Relaxed structures from a DFT study of Mn on Mo's site beside an adatom of H in free-standing monolayer 2H-MoSe2

They can include metastable forms and reference structures, such as a clean host or a free molecule. Learned potentials proposed many of the starting structures, and made any amorphous part.

A slab (HMnMo35Se72, charge +1, net moment 3 μB), relaxed in HSE06:
109
Lattice="19.6876 0 0 -9.8438 17.05 0 0 0 19" pbc="T T F"
Se -8.064 16.04 7.145
Se 3.312 1.906 7.206
Se 6.589 1.898 7.228
Se -0.005 1.963 7.208
Se 8.211 4.745 7.246
Se -1.658 4.767 7.226
Se 1.65 4.779 7.209
Se 4.935 4.754 7.23
Se -0.001 7.587 7.246
Se 3.288 7.593 7.243
Se -1.636 10.415 7.25
Se -6.54 13.231 7.239
Se -3.26 13.245 7.241
Se -4.845 16.08 7.205
Se -1.614 16.095 7.241
Se 9.851 1.897 7.253
Se 13.113 1.889 7.282
Se 16.377 1.868 7.318
Se 11.481 4.738 7.261
Se 14.751 4.732 7.269
Se -3.29 7.58 7.254
Se 6.568 7.589 7.253
Se 9.841 7.584 7.26
Se 13.118 7.579 7.258
Se -4.92 10.41 7.253
Se 1.646 10.424 7.257
Se 4.922 10.425 7.27
Se 8.197 10.428 7.281
Se 11.474 10.421 7.264
Se 0.012 13.256 7.257
Se 3.289 13.264 7.292
Se 6.555 13.27 7.317
Se 9.801 13.276 7.306
Se 1.641 16.099 7.271
Se 4.906 16.096 7.31
Se 8.258 16.162 7.56
Mn 0.4 0.115 8.737
Mo 1.668 2.894 8.846
Mo -6.476 17.031 8.84
Mo 6.589 -0.001 8.882
Mo 9.84 0.002 8.908
Mo 4.939 2.847 8.867
Mo 8.207 2.847 8.894
Mo 11.473 2.846 8.918
Mo -1.684 2.915 8.897
Mo 14.738 2.852 8.939
Mo -3.285 5.688 8.908
Mo -0.001 5.681 8.886
Mo 3.285 5.692 8.883
Mo 6.566 5.689 8.894
Mo 9.841 5.688 8.907
Mo 13.117 5.692 8.914
Mo -1.643 8.524 8.901
Mo 1.643 8.524 8.9
Mo 4.922 8.521 8.908
Mo 8.201 8.524 8.916
Mo 11.483 8.527 8.912
Mo 14.761 8.523 8.908
Mo -6.557 11.357 8.907
Mo -3.276 11.359 8.901
Mo 0 11.361 8.907
Mo 3.276 11.357 8.925
Mo 6.548 11.353 8.942
Mo 9.847 11.363 8.934
Mo -8.166 14.175 8.894
Mo -4.898 14.202 8.884
Mo -1.633 14.203 8.899
Mo 1.631 14.205 8.925
Mo 3.251 17.048 8.946
Mo 8.155 14.139 9.026
Mo 4.908 14.207 8.971
Mo 6.425 17.048 9.039
Se -0.001 1.853 10.442
Se 3.292 1.89 10.492
Se 6.563 1.898 10.533
Se 1.648 4.737 10.535
Se 4.923 4.731 10.532
Se 0.002 7.572 10.544
Se 3.279 7.568 10.55
Se -3.273 13.256 10.547
Se -8.147 16.11 10.49
Se -4.887 16.1 10.533
Se 9.827 1.9 10.56
Se 13.091 1.908 10.587
Se 16.391 1.956 10.599
Se 8.198 4.738 10.55
Se 11.473 4.746 10.564
Se -1.632 4.767 10.567
Se 14.753 4.762 10.571
Se -3.282 7.583 10.558
Se 6.559 7.568 10.559
Se 9.843 7.575 10.564
Se 13.122 7.583 10.565
Se -4.915 10.416 10.558
Se -1.641 10.413 10.556
Se 1.63 10.405 10.563
Se 4.904 10.391 10.578
Se 8.205 10.402 10.581
Se 11.497 10.411 10.57
Se 3.248 13.239 10.589
Se 6.508 13.194 10.638
Se 9.887 13.247 10.594
Se -6.528 13.256 10.551
Se -0.013 13.251 10.564
Se -1.642 16.1 10.551
Se 1.599 16.098 10.58
Se 4.807 16.086 10.657
Se 8.086 16.056 10.751
H 7.247 15.54 11.855

A slab (HMnMo35Se72, charge +1, net moment 3 μB), relaxed in HSE06:
109
Lattice="19.6876 0 0 -9.8438 17.05 0 0 0 19" pbc="T T F"
Se -8.074 16.047 7.618
Se 3.314 1.907 7.659
Se 6.592 1.9 7.676
Se 9.857 1.899 7.702
Se 13.121 1.89 7.738
Se -0.005 1.957 7.678
Se 8.216 4.748 7.693
Se 11.487 4.74 7.713
Se 14.756 4.727 7.727
Se -1.658 4.763 7.684
Se 1.651 4.779 7.661
Se 4.938 4.756 7.678
Se -3.29 7.578 7.708
Se -0.001 7.585 7.698
Se 3.289 7.595 7.69
Se 6.572 7.593 7.701
Se 9.845 7.588 7.711
Se 13.12 7.58 7.712
Se -4.922 10.411 7.706
Se -1.637 10.416 7.7
Se 1.646 10.425 7.706
Se 4.924 10.429 7.72
Se 8.202 10.434 7.737
Se 11.473 10.427 7.722
Se -6.546 13.235 7.698
Se -3.263 13.247 7.693
Se 0.012 13.256 7.706
Se 3.293 13.267 7.749
Se -4.849 16.082 7.659
Se -1.614 16.096 7.689
Se 1.645 16.099 7.722
Se 16.384 1.857 7.788
Se 6.558 13.278 7.784
Se 9.796 13.287 7.775
Se 4.914 16.095 7.775
Se 8.258 16.16 8.037
Mn 0.389 0.113 9.219
Mo 6.591 0.001 9.331
Mo 8.21 2.849 9.341
Mo 1.676 2.897 9.303
Mo 4.944 2.85 9.316
Mo 0.001 5.681 9.34
Mo 3.288 5.695 9.331
Mo 6.57 5.691 9.341
Mo 1.644 8.525 9.348
Mo -4.899 14.205 9.338
Mo -1.633 14.205 9.348
Mo -6.474 17.036 9.298
Mo 9.84 0.003 9.356
Mo 13.093 -0.002 9.4
Mo 11.477 2.847 9.37
Mo 14.744 2.849 9.401
Mo -1.682 2.918 9.362
Mo -3.282 5.689 9.365
Mo 9.844 5.69 9.356
Mo 13.12 5.692 9.368
Mo -1.643 8.525 9.352
Mo 4.923 8.522 9.355
Mo 8.204 8.526 9.367
Mo 11.484 8.529 9.366
Mo 14.763 8.525 9.361
Mo -6.556 11.359 9.363
Mo -3.276 11.361 9.352
Mo -0.001 11.362 9.357
Mo 3.275 11.356 9.376
Mo 6.548 11.352 9.397
Mo 9.847 11.368 9.394
Mo -8.166 14.177 9.36
Mo 1.629 14.205 9.377
Mo 4.905 14.206 9.435
Mo 8.154 14.141 9.504
Mo 6.426 17.043 9.517
Se 0.011 1.888 10.918
Se 3.302 1.897 10.947
Se 6.569 1.901 10.981
Se 9.828 1.901 11.008
Se 13.09 1.909 11.043
Se 1.655 4.744 10.987
Se 4.928 4.736 10.98
Se 8.2 4.739 10.998
Se 11.475 4.747 11.016
Se -1.63 4.774 11.026
Se 14.756 4.762 11.028
Se -3.281 7.586 11.012
Se 0.004 7.575 10.995
Se 3.281 7.57 10.998
Se 6.561 7.569 11.007
Se 9.844 7.576 11.015
Se 13.124 7.584 11.018
Se -4.912 10.417 11.012
Se -1.641 10.414 11.007
Se 1.628 10.404 11.013
Se 4.901 10.387 11.029
Se 8.205 10.4 11.036
Se 11.499 10.411 11.027
Se 3.24 13.235 11.045
Se -6.523 13.254 11.01
Se -3.271 13.258 10.998
Se -0.015 13.251 11.014
Se -8.126 16.106 10.961
Se -4.88 16.103 10.986
Se -1.641 16.102 10.999
Se 1.594 16.099 11.031
Se 16.398 1.953 11.069
Se 6.495 13.174 11.107
Se 9.885 13.249 11.064
Se 4.782 16.084 11.125
H 9.112 16.687 11.231
Se 7.853 15.92 11.382

A slab (HMnMo35Se72, charge +1, net moment 5 μB), relaxed in HSE06:
109
Lattice="19.6876 0 0 -9.8438 17.05 0 0 0 19" pbc="T T F"
Se -0.008 2.038 7.143
Se -8.082 16.024 7.143
Se 3.314 1.913 7.175
Se 6.59 1.897 7.209
Se 9.854 1.894 7.237
Se 8.213 4.742 7.228
Se 11.484 4.734 7.245
Se -1.663 4.792 7.201
Se 1.658 4.807 7.183
Se 4.938 4.758 7.209
Se -3.291 7.587 7.236
Se -0.001 7.601 7.227
Se 3.29 7.603 7.224
Se 6.568 7.586 7.237
Se 9.842 7.578 7.245
Se 13.12 7.574 7.24
Se -4.918 10.406 7.236
Se -1.636 10.422 7.233
Se 1.646 10.431 7.242
Se -6.525 13.214 7.201
Se -3.261 13.248 7.226
Se 0.013 13.259 7.242
Se -4.851 16.081 7.183
Se -1.614 16.097 7.224
Se 13.118 1.885 7.267
Se 16.383 1.862 7.299
Se 14.754 4.731 7.251
Se 4.921 10.425 7.258
Se 8.191 10.418 7.267
Se 11.474 10.411 7.251
Se 3.292 13.267 7.283
Se 6.55 13.26 7.3
Se 9.805 13.257 7.299
Se 1.645 16.099 7.258
Se 4.915 16.092 7.3
Se 8.289 16.152 7.585
Mn 0.426 0.245 8.686
Mo 4.937 2.85 8.844
Mo 1.673 2.918 8.812
Mo -6.48 17.039 8.812
Mo 9.84 0.002 8.893
Mo 8.208 2.845 8.876
Mo 11.476 2.842 8.903
Mo -1.682 2.938 8.867
Mo 14.744 2.85 8.921
Mo -3.285 5.697 8.89
Mo 0.001 5.696 8.864
Mo 3.29 5.703 8.863
Mo 6.568 5.685 8.876
Mo 9.843 5.682 8.891
Mo 13.12 5.688 8.897
Mo -1.644 8.531 8.884
Mo 1.644 8.531 8.883
Mo 4.922 8.52 8.893
Mo 8.2 8.517 8.903
Mo 11.487 8.518 8.897
Mo 14.762 8.522 8.892
Mo 6.546 11.346 8.933
Mo 9.841 11.343 8.921
Mo -6.552 11.356 8.89
Mo -3.277 11.36 8.884
Mo -0.002 11.365 8.893
Mo 3.275 11.358 8.913
Mo -8.14 14.124 8.866
Mo -4.91 14.202 8.864
Mo -1.633 14.208 8.883
Mo 1.63 14.207 8.913
Mo -3.259 17.047 8.863
Mo 3.256 17.045 8.933
Mo 8.133 14.099 9.026
Mo 4.913 14.203 8.964
Mo 6.433 17.043 9.026
Se 0.005 1.899 10.423
Se -8.197 16.104 10.423
Se 3.285 1.896 10.464
Se 6.559 1.897 10.512
Se 9.828 1.899 10.544
Se 4.923 4.731 10.512
Se 8.199 4.733 10.534
Se 11.476 4.742 10.548
Se -1.631 4.78 10.546
Se 1.651 4.751 10.511
Se -3.282 7.588 10.542
Se 0.002 7.58 10.527
Se 3.278 7.572 10.535
Se 6.559 7.561 10.544
Se 9.845 7.568 10.548
Se 13.125 7.577 10.55
Se -4.913 10.414 10.542
Se -1.643 10.418 10.541
Se -6.519 13.247 10.545
Se -3.278 13.261 10.526
Se -4.903 16.104 10.511
Se -1.646 16.102 10.535
Se 13.098 1.908 10.572
Se 16.404 1.958 10.576
Se 14.757 4.759 10.554
Se 1.627 10.409 10.55
Se 4.9 10.385 10.567
Se 8.201 10.388 10.571
Se 11.501 10.4 10.553
Se 3.246 13.24 10.578
Se 6.496 13.176 10.646
Se 9.898 13.227 10.576
Se -0.016 13.254 10.55
Se 1.6 16.1 10.567
Se 4.815 16.087 10.646
Se 8.1 16.043 10.719
H 7.281 15.57 11.857

A slab (HMnMo35Se72, charge +1, net moment 1 μB), relaxed in HSE06:
109
Lattice="19.6876 0 0 -9.8438 17.05 0 0 0 19" pbc="T T F"
Se 3.308 1.909 7.2
Se 6.586 1.898 7.216
Se 9.855 1.896 7.237
Se 0.013 1.97 7.182
Se -1.65 4.749 7.229
Se 8.214 4.742 7.231
Se 11.488 4.735 7.245
Se 1.653 4.785 7.198
Se 4.937 4.753 7.216
Se -3.287 7.577 7.24
Se -0.002 7.589 7.23
Se 3.288 7.594 7.228
Se 6.57 7.586 7.237
Se 9.845 7.58 7.244
Se 13.123 7.575 7.243
Se -4.924 10.413 7.24
Se -1.639 10.419 7.236
Se 1.644 10.426 7.241
Se -6.555 13.244 7.229
Se -3.271 13.252 7.23
Se 0.008 13.26 7.241
Se -8.13 16.074 7.181
Se -4.872 16.087 7.198
Se -1.622 16.099 7.228
Se 13.126 1.889 7.264
Se 16.391 1.857 7.292
Se 14.761 4.728 7.251
Se 4.923 10.423 7.253
Se 8.2 10.421 7.264
Se 11.476 10.418 7.251
Se 3.289 13.265 7.271
Se 6.556 13.261 7.293
Se 9.804 13.265 7.291
Se 1.646 16.1 7.253
Se 4.919 16.096 7.293
Se 8.243 16.126 7.48
Mn 0.262 0.149 8.756
Mo 1.667 2.9 8.84
Mo -6.498 17.042 8.84
Mo 6.577 0 8.87
Mo 9.843 0.002 8.892
Mo 8.21 2.844 8.88
Mo 11.481 2.844 8.901
Mo 14.757 2.847 8.92
Mo -1.655 2.873 8.891
Mo 4.94 2.851 8.857
Mo -3.283 5.684 8.894
Mo 0.006 5.689 8.875
Mo 3.289 5.694 8.87
Mo 6.569 5.687 8.88
Mo 9.847 5.684 8.891
Mo 13.124 5.685 8.898
Mo -1.642 8.525 8.886
Mo 1.642 8.527 8.884
Mo 4.924 8.521 8.891
Mo 8.204 8.52 8.901
Mo 11.486 8.522 8.898
Mo 14.764 8.523 8.893
Mo -6.561 11.363 8.894
Mo -3.281 11.363 8.886
Mo -0.001 11.365 8.891
Mo 3.277 11.359 8.907
Mo 6.552 11.35 8.923
Mo 9.845 11.355 8.919
Mo -8.183 14.179 8.89
Mo -4.913 14.209 8.874
Mo -1.638 14.207 8.884
Mo 1.633 14.207 8.907
Mo 4.913 14.202 8.947
Mo 3.263 17.047 8.924
Mo 8.157 14.135 9.002
Mo 6.476 17.045 9.003
Se 0.026 1.889 10.472
Se 3.293 1.9 10.487
Se 6.565 1.898 10.521
Se 9.834 1.898 10.543
Se 1.653 4.75 10.525
Se 4.927 4.734 10.521
Se 8.202 4.735 10.535
Se 11.48 4.741 10.548
Se -1.628 4.755 10.543
Se -3.28 7.581 10.543
Se 0.002 7.578 10.532
Se 3.281 7.572 10.534
Se 6.562 7.567 10.543
Se 9.846 7.57 10.548
Se 13.127 7.578 10.549
Se -4.917 10.418 10.542
Se -1.643 10.417 10.54
Se 1.63 10.409 10.546
Se -6.539 13.261 10.542
Se -3.279 13.261 10.532
Se -0.013 13.256 10.546
Se -8.192 16.126 10.472
Se -4.903 16.105 10.525
Se -1.645 16.103 10.534
Se 13.106 1.906 10.567
Se 16.405 1.935 10.583
Se 14.762 4.753 10.556
Se 4.905 10.392 10.56
Se 8.204 10.396 10.566
Se 11.498 10.407 10.556
Se 3.252 13.243 10.57
Se 6.51 13.192 10.616
Se 9.878 13.238 10.582
Se 1.609 16.1 10.56
Se 4.837 16.09 10.617
Se 8.098 16.041 10.739
H 7.22 15.533 11.819

A slab (HMnMo35Se72, net moment 2 μB), relaxed in HSE06:
109
Lattice="19.6876 0 0 -9.8438 17.05 0 0 0 19" pbc="T T F"
Se 3.293 1.901 7.229
Se 6.578 1.893 7.239
Se 0.02 2.03 7.18
Se -1.651 4.768 7.249
Se 1.655 4.815 7.212
Se 4.932 4.751 7.236
Se -0.004 7.605 7.248
Se 3.287 7.604 7.248
Se -8.167 16.07 7.224
Se -4.885 16.082 7.219
Se 9.856 1.892 7.259
Se 13.134 1.885 7.285
Se 16.405 1.851 7.306
Se 8.212 4.736 7.254
Se 11.491 4.73 7.267
Se 14.766 4.725 7.272
Se -3.288 7.585 7.261
Se 6.567 7.582 7.259
Se 9.846 7.574 7.268
Se 13.126 7.571 7.267
Se -4.926 10.416 7.263
Se -1.642 10.426 7.258
Se 1.642 10.433 7.261
Se 4.919 10.423 7.27
Se 8.194 10.41 7.289
Se 11.479 10.41 7.28
Se -6.57 13.245 7.257
Se 9.807 13.231 7.309
Se -3.279 13.254 7.257
Se 0.006 13.263 7.262
Se 3.292 13.265 7.291
Se 6.567 13.255 7.314
Se -1.627 16.098 7.253
Se 1.65 16.099 7.275
Se 4.932 16.091 7.314
Se 8.29 16.123 7.524
Mn 0.283 0.239 8.774
Mo 9.844 0 8.912
Mo 8.208 2.838 8.9
Mo 11.485 2.838 8.921
Mo 14.768 2.841 8.937
Mo -1.652 2.891 8.904
Mo 1.655 2.94 8.855
Mo 4.932 2.851 8.876
Mo -3.284 5.694 8.914
Mo 0.008 5.711 8.893
Mo 3.29 5.707 8.889
Mo 6.564 5.682 8.9
Mo 9.847 5.677 8.913
Mo 13.129 5.678 8.919
Mo -4.922 8.525 8.916
Mo -1.643 8.534 8.908
Mo 1.64 8.536 8.904
Mo 4.92 8.524 8.911
Mo 8.202 8.509 8.923
Mo 11.488 8.511 8.921
Mo 6.54 11.342 8.944
Mo 9.841 11.337 8.945
Mo -6.554 11.361 8.92
Mo -3.283 11.364 8.91
Mo -0.003 11.37 8.912
Mo 3.276 11.36 8.926
Mo 11.471 14.135 8.92
Mo -4.919 14.211 8.9
Mo -1.639 14.207 8.907
Mo 1.634 14.206 8.927
Mo -6.504 17.024 8.864
Mo -3.276 17.046 8.892
Mo 3.271 17.044 8.943
Mo 8.183 14.095 9.027
Mo 4.916 14.199 8.965
Mo 6.503 17.035 9.01
Se 0.034 1.94 10.496
Se 3.275 1.898 10.496
Se 6.556 1.896 10.538
Se 4.921 4.732 10.539
Se 1.653 4.776 10.547
Se -8.233 16.136 10.476
Se 9.836 1.894 10.562
Se 13.116 1.901 10.583
Se 16.422 1.924 10.593
Se 8.2 4.729 10.553
Se 11.483 4.734 10.567
Se 14.769 4.746 10.574
Se -1.627 4.77 10.559
Se -3.279 7.586 10.564
Se 0.001 7.591 10.554
Se 3.279 7.581 10.555
Se 6.556 7.562 10.562
Se 9.846 7.563 10.569
Se 13.13 7.571 10.569
Se -4.917 10.418 10.568
Se -1.644 10.423 10.562
Se 1.629 10.416 10.567
Se 4.9 10.392 10.582
Se 8.194 10.385 10.586
Se 11.501 10.395 10.577
Se 3.256 13.245 10.588
Se 6.514 13.184 10.637
Se 9.881 13.201 10.62
Se -6.55 13.261 10.569
Se -3.284 13.263 10.553
Se -0.013 13.259 10.567
Se -4.914 16.102 10.551
Se -1.648 16.104 10.553
Se 1.617 16.099 10.578
Se 4.859 16.088 10.628
Se 8.143 16.025 10.732
H 7.258 15.544 11.82

A slab (HMnMo35Se72, net moment 2 μB), relaxed in HSE06:
109
Lattice="19.6876 0 0 -9.8438 17.05 0 0 0 19" pbc="T T F"
Se 0.023 2.016 7.648
Se 3.295 1.903 7.678
Se 6.58 1.895 7.684
Se 9.86 1.893 7.705
Se 13.14 1.884 7.736
Se 8.216 4.738 7.698
Se 11.494 4.73 7.713
Se 14.77 4.721 7.722
Se -1.65 4.762 7.699
Se 1.656 4.812 7.658
Se 4.935 4.753 7.681
Se -3.287 7.583 7.707
Se -0.004 7.603 7.693
Se 3.287 7.604 7.69
Se 6.57 7.584 7.703
Se 9.848 7.577 7.713
Se 13.126 7.572 7.714
Se -4.926 10.417 7.71
Se -1.643 10.426 7.703
Se 1.641 10.433 7.705
Se 4.919 10.425 7.715
Se 8.197 10.417 7.738
Se 11.478 10.416 7.73
Se -6.572 13.248 7.708
Se -3.28 13.256 7.703
Se 0.006 13.264 7.707
Se 3.295 13.268 7.744
Se -8.173 16.076 7.69
Se -4.887 16.084 7.669
Se -1.626 16.099 7.698
Se 1.653 16.099 7.722
Se 16.412 1.841 7.768
Se 9.801 13.244 7.774
Se 6.566 13.261 7.772
Se 4.94 16.09 7.775
Se 8.289 16.122 7.999
Mn 0.275 0.23 9.25
Mo 8.211 2.84 9.345
Mo 1.661 2.941 9.307
Mo 4.936 2.854 9.323
Mo 0.009 5.71 9.34
Mo 3.292 5.708 9.333
Mo 6.567 5.684 9.343
Mo 1.64 8.536 9.347
Mo -4.919 14.212 9.349
Mo -6.501 17.032 9.318
Mo -3.274 17.048 9.338
Mo 9.845 0.001 9.358
Mo 11.488 2.839 9.368
Mo 14.773 2.84 9.391
Mo -1.649 2.891 9.363
Mo -3.282 5.694 9.362
Mo 9.849 5.679 9.357
Mo 13.131 5.679 9.366
Mo -4.921 8.525 9.361
Mo -1.643 8.533 9.352
Mo 4.921 8.524 9.354
Mo 8.203 8.511 9.368
Mo 11.49 8.513 9.368
Mo 6.536 11.341 9.393
Mo 9.842 11.34 9.399
Mo -6.553 11.362 9.369
Mo -3.282 11.364 9.356
Mo -0.004 11.37 9.357
Mo 3.274 11.358 9.373
Mo 11.48 14.138 9.38
Mo -1.639 14.208 9.352
Mo 1.632 14.206 9.374
Mo 4.915 14.197 9.425
Mo 3.27 17.044 9.394
Mo 8.17 14.095 9.5
Mo 6.503 17.035 9.482
Se 3.284 1.904 10.948
Se -8.201 16.125 10.949
Se 6.56 1.898 10.984
Se 9.837 1.895 11.007
Se 13.116 1.902 11.033
Se 0.04 1.966 10.96
Se 4.925 4.737 10.983
Se 8.202 4.731 10.997
Se 11.484 4.736 11.013
Se 14.77 4.748 11.023
Se -1.627 4.776 11.009
Se 1.658 4.782 10.995
Se -3.278 7.588 11.01
Se 0.002 7.592 10.998
Se 3.28 7.582 10.998
Se 6.558 7.563 11.006
Se 9.847 7.564 11.015
Se 13.132 7.572 11.016
Se -4.914 10.417 11.015
Se -1.643 10.422 11.006
Se 1.627 10.414 11.011
Se 4.896 10.387 11.028
Se 8.193 10.384 11.034
Se 11.503 10.396 11.027
Se 3.249 13.241 11.038
Se -6.542 13.257 11.024
Se -3.282 13.263 11
Se -0.015 13.258 11.013
Se -4.907 16.104 10.999
Se -1.647 16.104 10.999
Se 1.612 16.099 11.026
Se 16.424 1.924 11.056
Se 6.495 13.161 11.104
Se 9.881 13.203 11.078
Se 4.838 16.087 11.092
H 9.191 16.643 11.239
Se 7.916 15.892 11.352

A slab (HMnMo35Se72, net moment 4 μB), relaxed in HSE06:
109
Lattice="19.6876 0 0 -9.8438 17.05 0 0 0 19" pbc="T T F"
Se 3.301 1.899 7.208
Se 6.584 1.894 7.229
Se -0.003 2.017 7.186
Se 8.211 4.74 7.247
Se -1.659 4.793 7.216
Se 1.653 4.805 7.2
Se 4.931 4.753 7.229
Se -0.001 7.602 7.243
Se 3.288 7.602 7.241
Se -6.55 13.231 7.243
Se -3.265 13.247 7.246
Se -8.099 16.034 7.166
Se -4.856 16.075 7.204
Se -1.617 16.095 7.244
Se 9.853 1.893 7.253
Se 13.122 1.885 7.28
Se 16.391 1.861 7.311
Se 11.486 4.734 7.262
Se 14.758 4.731 7.266
Se -3.29 7.59 7.253
Se 6.566 7.586 7.254
Se 9.843 7.58 7.261
Se 13.122 7.577 7.26
Se -4.919 10.413 7.254
Se -1.637 10.423 7.251
Se 1.645 10.43 7.257
Se 4.92 10.425 7.267
Se 8.193 10.419 7.285
Se 11.479 10.414 7.272
Se 9.806 13.243 7.301
Se 0.012 13.259 7.257
Se 3.294 13.265 7.292
Se 6.568 13.266 7.315
Se 1.647 16.098 7.273
Se 4.915 16.089 7.303
Se 8.292 16.158 7.558
Mn 0.412 0.19 8.732
Mo 1.663 2.926 8.837
Mo -6.482 17.018 8.841
Mo 9.842 0.001 8.908
Mo 4.934 2.847 8.864
Mo 8.206 2.842 8.893
Mo 11.478 2.841 8.916
Mo 14.748 2.849 8.932
Mo -1.678 2.945 8.882
Mo -3.282 5.699 8.905
Mo 0 5.7 8.881
Mo 3.285 5.703 8.88
Mo 6.563 5.684 8.892
Mo 9.843 5.683 8.906
Mo 13.124 5.687 8.912
Mo -4.923 8.526 8.909
Mo -1.642 8.532 8.901
Mo 1.643 8.532 8.898
Mo 4.919 8.524 8.907
Mo 8.2 8.515 8.917
Mo 11.486 8.516 8.914
Mo 6.537 11.348 8.941
Mo 9.844 11.345 8.938
Mo -6.546 11.356 8.911
Mo -3.277 11.36 8.903
Mo 0 11.366 8.908
Mo 3.276 11.357 8.924
Mo 11.493 14.132 8.901
Mo -4.904 14.205 8.887
Mo -1.632 14.204 8.9
Mo 1.634 14.204 8.925
Mo -3.262 17.045 8.882
Mo 3.262 17.044 8.943
Mo 8.184 14.1 9.027
Mo 4.913 14.206 8.967
Mo 6.447 17.031 9.019
Se 0.001 1.895 10.44
Se 3.278 1.889 10.48
Se 6.556 1.896 10.529
Se 4.919 4.729 10.528
Se 8.197 4.733 10.547
Se 1.647 4.756 10.533
Se 0.003 7.583 10.543
Se 3.278 7.575 10.549
Se -3.277 13.259 10.546
Se -8.186 16.118 10.472
Se -4.899 16.099 10.536
Se -1.644 16.101 10.549
Se 9.83 1.897 10.557
Se 13.104 1.905 10.582
Se 16.411 1.943 10.579
Se 11.478 4.74 10.561
Se -1.63 4.782 10.563
Se 14.762 4.755 10.566
Se -3.28 7.589 10.557
Se 6.556 7.563 10.556
Se 9.843 7.569 10.563
Se 13.127 7.577 10.564
Se -4.912 10.416 10.562
Se -1.64 10.419 10.557
Se 1.63 10.411 10.563
Se 4.901 10.391 10.579
Se 8.196 10.392 10.579
Se 11.503 10.401 10.569
Se 3.255 13.241 10.586
Se 6.516 13.19 10.637
Se 9.892 13.212 10.608
Se -6.537 13.256 10.556
Se -0.011 13.254 10.564
Se 1.608 16.099 10.577
Se 4.831 16.085 10.649
Se 8.134 16.045 10.707
H 7.303 15.561 11.834

A slab (HMnMo35Se72, net moment 4 μB), relaxed in HSE06:
109
Lattice="19.6876 0 0 -9.8438 17.05 0 0 0 19" pbc="T T F"
Se -8.106 16.045 7.641
Se 3.307 1.904 7.666
Se 6.589 1.897 7.684
Se 9.859 1.896 7.71
Se 13.13 1.885 7.744
Se 0.001 1.997 7.668
Se 8.216 4.745 7.701
Se 11.491 4.736 7.721
Se 14.762 4.724 7.732
Se -1.657 4.779 7.683
Se 1.654 4.798 7.659
Se 4.936 4.756 7.683
Se -3.29 7.585 7.712
Se -0.002 7.597 7.7
Se 3.288 7.601 7.693
Se 6.57 7.591 7.708
Se 9.846 7.586 7.72
Se 13.123 7.578 7.72
Se -4.922 10.413 7.714
Se -1.639 10.421 7.706
Se 1.643 10.429 7.711
Se 4.919 10.427 7.724
Se 8.196 10.429 7.749
Se 11.476 10.424 7.736
Se -6.553 13.236 7.705
Se -3.269 13.249 7.703
Se 0.011 13.259 7.712
Se -4.861 16.08 7.666
Se -1.616 16.096 7.698
Se 1.65 16.098 7.73
Se 16.399 1.849 7.791
Se 3.295 13.266 7.756
Se 6.562 13.272 7.785
Se 9.797 13.264 7.787
Se 4.925 16.088 7.78
Se 8.296 16.156 8.05
Mn 0.406 0.179 9.217
Mo 8.211 2.846 9.347
Mo 1.675 2.922 9.3
Mo 4.939 2.851 9.32
Mo 0.002 5.696 9.341
Mo 3.287 5.705 9.335
Mo 6.568 5.688 9.346
Mo -4.905 14.207 9.347
Mo -6.48 17.034 9.306
Mo -3.259 17.048 9.337
Mo 9.843 0.002 9.363
Mo 11.483 2.843 9.376
Mo 14.754 2.843 9.403
Mo -1.674 2.938 9.359
Mo -3.279 5.696 9.368
Mo 9.846 5.686 9.363
Mo 13.126 5.687 9.373
Mo -4.922 8.526 9.368
Mo -1.642 8.53 9.357
Mo 1.643 8.53 9.352
Mo 4.919 8.523 9.36
Mo 8.202 8.52 9.375
Mo 11.488 8.521 9.374
Mo 6.532 11.347 9.404
Mo -6.546 11.36 9.373
Mo -3.277 11.36 9.359
Mo -0.002 11.365 9.362
Mo 3.272 11.354 9.381
Mo 9.844 11.353 9.406
Mo 11.51 14.142 9.375
Mo -1.633 14.205 9.355
Mo 1.629 14.203 9.383
Mo 4.908 14.202 9.441
Mo 3.259 17.045 9.406
Mo 8.155 14.104 9.518
Mo 6.448 17.027 9.512
Se 0.015 1.923 10.922
Se 3.293 1.899 10.945
Se 6.563 1.899 10.984
Se 9.832 1.899 11.013
Se 13.102 1.905 11.046
Se 4.924 4.735 10.982
Se 8.2 4.736 11.002
Se 11.479 4.743 11.02
Se -1.627 4.786 11.028
Se 1.655 4.759 10.991
Se 14.764 4.756 11.03
Se -3.279 7.589 11.016
Se 0.004 7.583 10.999
Se 3.279 7.575 11.003
Se 6.557 7.566 11.011
Se 9.845 7.572 11.021
Se 13.128 7.58 11.023
Se -4.909 10.416 11.02
Se -1.641 10.418 11.012
Se 1.626 10.407 11.018
Se 4.894 10.384 11.036
Se 8.195 10.394 11.041
Se 11.504 10.405 11.032
Se 3.242 13.235 11.049
Se -6.526 13.255 11.025
Se -3.274 13.26 11.003
Se -0.015 13.252 11.02
Se -8.159 16.115 10.957
Se -4.892 16.104 10.994
Se -1.643 16.102 11.004
Se 1.601 16.098 11.035
Se 16.417 1.942 11.062
Se 6.489 13.164 11.122
Se 9.891 13.223 11.078
Se 4.804 16.081 11.126
H 9.157 16.688 11.181
Se 7.904 15.909 11.359
